1. Mo in place of one Ti atom 2.2 Å below the TiN(100) surface: BEEF-vdW on rescaled rev-vdW-DF2 geometries (remark: the same calculation in rev-vdW-DF2 missed its lab check on pure metals) substitution energy of Mo for Ti relative to bulk Mo and bulk Ti 2.84 eV, E_seg (vs. equivalent site 4.2 Å deep, negative when this site is preferred) -0.28 eV